* monoclinic NbScO2 [P2_1/m]: DFT (r2SCAN) elastic shear modulus 75 GPa, Young's modulus of elasticity 192 GPa
* tetragonal La4GeSe3 [I4/mmm]: DFT (r2SCAN) magnetic moment per atom 0.00 Bohr magnetons per atom
* double perovskite CaBa2TeO6: DFT (r2SCAN) average volume per atom 14.9 A^3/atom
* Li2TeS3 [P21/c]: DFT (r2SCAN) average volume per atom 20.6 A^3/atom
* cubic GaTb4S3 [Pm-3m]: DFT (r2SCAN) E_form -1.95 eV atom⁻¹
* triclinic Ti2CrO5 [P-1]: r2SCAN+U calculated bandgap 0.81 eV
* monoclinic Ga3RuY3 [C2/m]: DFT (r2SCAN) density 6.24 g/cm3, signed distance to the hull of all other phases (positive above) 12 meV/atom, cohesive energy per atom 4.57 eV atom⁻¹, D(EF) 0.66 per eV per atom
* monoclinic Hf8GeTe7Se32 [C2/m]: DFT (LDA) average volume per atom 24.6 A^3/atom